DFT results

2H-NbS2 (space group P63/mmc) by r2SCAN+D3(BJ) -> volume 19.6 Å³ per atom